| Compound | System | Method | Remark | net number of unpaired spins at a separation of 1.4 Å |
|---|---|---|---|---|
| pair of neutral Ni and Re atoms in vacuum | spin-polarized (unrestricted), lowest state found | scalar-relativistic ωB97M-V | unlike r2SCAN's | 3 |